Computed values

We ran rev-vdW-DF2 on the reaction Mo(N(CH3)2)4* → Mo(N(CH3)2)3* + N(CH3)2* on Si-terminated tetragonal MoSi2(112) precovered with 4.8 CH3 per nm² (1.65 nm² cell) (remark: this method missed its lab check on clean surfaces' barriers; the surface itself rearranges; the layer rearranges into a higher form than its reference, and a lower one may exist; DFT didn't follow the whole path) and found that its reaction barrier measured from the adsorbed reactant is 2.33 eV and its apparent activation energy relative to the gas-phase reactant is 1.54 eV.

We ran optB88-vdW//rev-vdW-DF2 on the reaction CH2C* → CH2* + C* on Rh(100) (remark: the same calculation in rev-vdW-DF2 missed its lab check; further bonds break past the saddle) and found that its reaction barrier measured from the adsorbed reactant is 1.20 eV.

When the surface reaction N₂H₄(ads) → 2 NH₂(ads) on Ir(111) with CH₂CHCH₂ preadsorbed at a coverage of 2.9 nm⁻² (in-plane cell area 1.03 nm²) is calculated with r2SCAN+rVV10//rev-vdW-DF2 (remark: the same calculation in rev-vdW-DF2 missed its lab check on clean surfaces' barriers; the layer rearranges into a higher form than its reference, and a lower one may exist), the reaction barrier measured from the adsorbed reactant is 0.28 eV, the activation energy of the reverse reaction from the separately adsorbed products is 1.70 eV and the transition-state destabilization relative to the clean surface, both energies referenced to the gas (positive = less stable) is 0.62 eV.

When the reaction Ru(cod)(CO)3* → Ru(CO)3* + cod* on Ru(0001) precovered with 10.1 H per nm² (1.59 nm² cell, cod: 1,5-cyclooctadiene) is calculated with r2SCAN+rVV10//rev-vdW-DF2 (remark: the same calculation in rev-vdW-DF2 missed its lab check on clean surfaces' barriers; a bond is so stretched that an adsorbate may be little more than its pieces; a ligand is bound by another atom than usual; the search may have missed a lower arrangement of the layer; only an estimate, as no saddle converged), the reaction barrier measured from the adsorbed reactant is 2.67 eV.

We ran RPBE//rev-vdW-DF2 on the reaction Al(CH3CH(CH2)CH3)2* → Al(CH3CH(CH2)CH3)* + CH3CH(CH2)CH3* on Al/Ru-terminated RuAl(110) and found that its reaction barrier measured from the adsorbed reactant is 0.14 eV.

We ran RPBE//rev-vdW-DF2 on the reaction MoI4* → MoI3* + I* on Mo(110) precovered with 14.3 Al per nm² (1.12 nm² cell) and found that its reaction barrier measured from the adsorbed reactant is 0.25 eV and its apparent activation energy relative to the gas-phase reactant is -2.39 eV.

When the splitting of an adsorbed SiH₂SiH₂ molecule into 2 SiH₂ adspecies on Co/Si-terminated CoSi₂(110) is calculated with r2SCAN+rVV10//rev-vdW-DF2 (remark: the same calculation in rev-vdW-DF2 missed its lab check; the saddle has no imaginary mode on a rigid slab; the barrier may be far too high, as the path may not begin at the reactant's lowest pose), the reaction barrier measured from the adsorbed reactant is 1.15 eV.

When the NiSi(010) surface step Si₂H₆(ad) → SiH₃SiH₂(ad) + H(ad) (Ni/Si-terminated, cell edges b < a < c) is calculated with r2SCAN+rVV10//rev-vdW-DF2 (remark: the same calculation in rev-vdW-DF2 missed its lab check; an adsorbate has partly split; further bonds break past the saddle), the reaction barrier measured from the adsorbed reactant is 0.29 eV.

When dissociation of adsorbed AlH₃Br into AlH₂Br* and H* on Al-terminated ZrAl₃(110) (D0₂₃ structure) is calculated with rev-vdW-DF2 (remark: this method missed its lab check), the reaction barrier measured from the adsorbed reactant is 0.07 eV.